| Compound | Space group | Theory | Average La Bader charge [e] | Average Pt Bader charge [e] | Average Zn Bader charge [e] |
|---|---|---|---|---|---|
| La2PtZn7 | #115 | r2SCAN | 1.54 | -1.23 | -0.26 |